Computed values

According to r²SCAN+rVV10 on rev-vdW-DF2 geometries, an ordered monolayer of the thiol C11H24S (R-SH → RS* + H*, R = undecyl, H* on a surface anion) on clean AlN(10-10) surface (areal density 2.59 nm⁻², 2-molecule supercell) (remark: not checked against measurements) has a per-molecule reaction energy ΔE_r (from the uncoated surface and gaseous reactant, ΔE_r < 0 favorable) of -4.02 eV.